{"formula": "AuZnPt4Ni4Sc2", "sg": "Pmm2, orthorhombic", "xc": "PET-OMat-S (machine-learned potential)", "energy of mixing ΔE_mix (reference states: ScNi2Pt2Au and ScNi2Pt2Zn, both in space group Imm2) [meV/atom]": -7.065}